| crystal | space group | case | functional | remark | result |
|---|---|---|---|---|---|
| monoclinic Ag2CuS2 | P21/c | - | PET-OMat-S (machine-learned potential) | - | average volume per atom 18.4 Å^3/atom |
| cubic Cs2NpBr6 | Fm-3m | - | MS-PBEl | doubtful: the cells may be in different spin or electronic states, so their differences needn't come from the stated change | average volume per atom 44.2 Å^3/atom |
| rhombohedral YAl2CNO | R-3m | - | HSE | - | calculated minimum direct band gap 1.954 eV |
| monoclinic In2B2PAs3 | Cm | - | PET-OMAD-S (machine-learned potential) | - | frequency of the lowest Γ-point optical mode (negative values denote imaginary frequencies) 37.76 cm⁻¹ |
| LiYbAg2P2 | P-3m1 | - | r2SCAN+rVV10 | - | formation enthalpy -0.66 eV per atom |
| Ba2PtNiS6 | Fm-3m | at 1 GPa | TM | - | average volume per atom 20.7 Å^3/atom |
| ZnPo | P63mc | +3% biaxial strain in the (0001) plane | BLYP | - | strain energy Es 11.60 meV atom⁻¹; mean in-plane stress (negative in compression) 1.722 GPa |
| LaCrO3 | R-3c | +3% biaxial strain in the (10-10) plane, other dimensions held | GGA-PBEsol | doubtful | electron band mass 0.87 m_e |
| monoclinic IrCo2PdGa4 | C2 | - | r²SCAN | - | average volume per atom 13.2 Å^3/atom |
| tetragonal mercurous fluoride (HgF) | I4/mmm | at 0.5 gigapascals | optPBE-vdW | - | calculated electronic band gap 1.48 eV |
| NbIr | Pmma | - | vdW-DF3-opt2 | doubtful: it includes the strain energy of another functional's geometry | formation enthalpy -0.53 eV per atom |
| monoclinic IrMn3Ag2 | Pm | -1% (001) biaxial strain | GGA-PBEsol | - | cell parameter a 4.581 Å; length of lattice vector b 4.476 Å; c 4.795 Å; ρ 11.01 g/cc; average distance from each atom to its closest neighbor 2.623 Å; min. Ir–1NN distance 2.588 Å |